DFT-HSE06 predicts that interstitial O in HfO2 [Pca21] (in its lowest form at each charge) (remark: not checked against measurements) has a relaxation volume in charge state -2 with the Fermi level at the valence band maximum of 7.8 Å^3, a trace of the relaxation volume tensor for q = -2, EF at the CBM of 5.0 Å^3, a linear strain dependence of the formation energy under in-plane biaxial tension on (001), defect charge -2, Fermi level pinned at the valence band edge of -26 meV/% and a first derivative of the defect formation energy with respect to tensile strain, [100] uniaxial stress, q = -2, Fermi level pinned at the top of the valence band of 27 meV/%. DD-r²SCAN predicts that a nearest-neighbor Al_Si–C_i pair in diamond cubic elemental silicon (lowest formation energy configuration for each q) has a relaxation volume in charge state -1 with the Fermi level at the valence band maximum of 12.0 Å^3, a trace of the relaxation volume tensor for q = -1, EF at the CBM of 14.7 Å^3, a lower bound over defect orientations of the formation energy change per unit tensile biaxial strain in the (001) plane, charge -1, Fermi level at VBM of -182 meV/%, a maximum dE_f/dε over defect orientations for biaxial tensile strain in the (001) plane, q = -1, EF at the VBM of 83 meV/%, a dE_f/dε for uniaxial stress ∥ [110] (ε > 0 in tension, q = -1, EF = E_VBM, min. over orientations) of -126 meV/% and a max. dE_f/dε over orientations (uniaxial stress ∥ [110], tensile ε > 0, q = -1, EF = E_VBM) of 97 meV/%. DFT-HSE06 predicts that an Ir_Si center in 4H-carborundum (lowest formation energy configuration for each q) (remark: not checked against measurements) has a relaxation volume in charge state +1 with the Fermi level at the valence band maximum of 5.4 Å^3, a trace of the relaxation volume tensor for q = +1, EF at the CBM of 5.8 Å^3, a linear strain dependence of the formation energy under in-plane biaxial tension on (001), defect charge +1, Fermi level pinned at the valence band edge of -178 meV/% and a first derivative of the defect formation energy with respect to tensile strain, [100] uniaxial stress, q = +1, Fermi level pinned at the top of the valence band of -70 meV/%. DFT-HSE06 gives an In_i center in α-aluminium oxide [R-3c, rhombohedral] (in the lowest-energy configuration along its migration path) (remark: a rival form or path lies close; not checked against measurements) a relaxation volume in charge state +1 with the Fermi level at the valence band maximum of 28.3 Å^3 and a trace of the relaxation volume tensor for q = +1, EF at the CBM of 36.5 Å^3. DFT-HSE06 predicts that a Rh_Ga center in wurtzite gallium(III) nitride (lowest formation energy configuration for each q) (remark: not checked against measurements) has a relaxation volume in charge state +1 with the Fermi level at the valence band maximum of 3.1 Å^3, a trace of the relaxation volume tensor for q = +1, EF at the CBM of 9.2 Å^3, a linear strain dependence of the formation energy under in-plane biaxial tension on (001), defect charge +1, Fermi level pinned at the valence band edge of -130 meV/%, a dE_f/dε for uniaxial stress ∥ [100] (ε > 0 in tension, q = +1, EF = E_VBM, min. over orientations) of -88 meV/% and a max. dE_f/dε over orientations (uniaxial stress ∥ [100], tensile ε > 0, q = +1, EF = E_VBM) of -22 meV/%. DFT-HSE06 gives a C_i center in w-aluminium nitride (lowest formation energy configuration for each q) (remark: the spin is unsure; not checked against measurements) a relaxation volume ΔV_rel of the 0 charge state of 13.1 Å^3, a rate of change of formation energy with (001) in-plane biaxial tensile strain at charge 0 of -243 meV/%, a minimum ∂E_form/∂ε over orientations, uniaxial tension along [100] with lateral relaxation, charge state 0 of -101 meV/% and a rate of change of the formation energy with uniaxial-stress tensile strain along [100], q = 0, highest value over orientations of -56 meV/%.